polar orthorhombic (Pca21) ZrO2, clamped to the polar phase's (011) plane at +3% biaxial strain, in its own lowest orientation by HSE06 on r²SCAN+rVV10 geometries (remark: not checked against measurements) → highest occupied energy level vs. that of the ferroelectric Pca2_1 film, aligned on the anions 0.00 eV, lowest unoccupied level relative to that of the polar Pca21 film, aligned at the anions 0.00 eV